Calculated properties

[HSE06] C (Fd-3m), B on C's site next to S on C's site, charge 0, spin 1/2, about Cs symmetry, nucleus: C with 3 C at 1.50 to 1.55 Å and 1 S at 1.70 Å, 1.7 Å from the atom with the most spin, mean of 2 alike: smallest-magnitude principal value of the ¹³C hyperfine tensor = 99.2 MHz, middle principal component of the carbon-13 HFC tensor (ordered by magnitude) = 101 MHz, principal ¹³C hyperfine coupling constant of largest magnitude = 131 MHz, core spin-polarisation contribution to the ¹³C Fermi contact term = -8.66 MHz
[HSE06] 4H-SiC (P63mc), interstitial Ru, 4H polytype, charge +1, spin 1/2, about Cs symmetry, nucleus: C with 4 Si at 1.84 to 2.02 Å and 1 Ru at 2.21 Å, 2.21 Å from the atom with the most spin: smallest-magnitude principal value of the ¹³C hyperfine tensor = 12.5 MHz, middle principal component of the carbon-13 HFC tensor (ordered by magnitude) = 13.4 MHz, principal ¹³C hyperfine coupling constant of largest magnitude = 22.2 MHz, core spin-polarisation contribution to the ¹³C Fermi contact term = -1.07 MHz